Computed values

[DD-PBE0 on HSE06 geometries] ordered Hf0.5Zr0.5O2 [Pc], F on the O site neighboring W on the Hf site, polar orthorhombic phase, Hf and Zr in alternate (001) planes, charge -1, spin 1, on the O site with 2 Hf and 1 Zr at a mean 2.11 Å, about C1 symmetry, nucleus: Zr with 7 O at 2.04 to 2.28 Å, 3.39 Å from the atom with the most spin (remark: hardly checked against measurements for such a metal; the isotropic part lacks core polarization): axial ⁹¹Zr hyperfine coupling b (A∥ = a + 2b) = 0.50 MHz
[rev-vdW-DF2] MoCl4 adsorbed on Si-terminated Mo3Si(110) precovered with 7.4 CH3 per nm², 1.35 nm² cell (remark: the layer has a lower arrangement that the search missed): longest Mo-Cl bond length within the adsorbate = 2.25 Å